Formula & Space group & System & Theory & Remark & Result \\
\hline
ordered Mg$_{0.5}$Zn$_{0.5}$InSn & Ibam & - & PET-OMat-S (machine-learned potential) & without LO-TO splitting & highest phonon wavenumber at q = 0 (without LO–TO splitting) 217 cm-1 \\
Zr$_2$ZnN & Cmcm & - & HSE06 & - & ΔE$_f$ -1.1 eV per atom \\
YInPb$_2$O$_7$ & Imma & - & r²SCAN+rVV10 & - & volume 13 Å³ per atom \\
ordered Rb$_{0.25}$Na$_{0.75}$GaH & Pm & - & SevenNet-0 (machine-learned potential) & - & frequency of the lowest Γ-point optical mode (negative values denote imaginary frequencies) 49.84 cm-1 \\
W$_3$Au & Pm$\bar{3}$n & -0.8% strain applied along the [111] axis & rev-vdW-DF2 & doubtful & average DOS within approximately ±0.2 eV of the Fermi level 0.633 states/eV per atom \\
Cu2Co3PtAl2 & Pmmm & - & PBEsol+DMFT & - & largest lasting magnetic moment of any d shell in the paramagnetic regime 1.217 Bohr magnetons; largest equal-time local magnetic moment of any d shell 1.699 Bohr magnetons; quasi-particle mass in units of the bare band mass 2.617 \\
triclinic tetrathiafulvalene (C$_6$H$_4$S$_4$) & - & - & SCAN & doubtful & m$_h$* (harmonic average over directions) 3.088 m_0 \\
InNiF$_3$ & Pm$\bar{3}$m & - & PET-OMat-S (machine-learned potential) & - & isotropic shear modulus μ (Hill approximation) 34.16 GPa; Young's modulus E in the Hill approximation 89.57 GPa; maximum phonon frequency at Γ (simulation cell) 464.8 cm-1; ν$_H$ 0.311; longitudinal wave speed c$_L$ in a polycrystal 4.800 km/s; polycrystalline shear wave velocity 2.514 km/s \\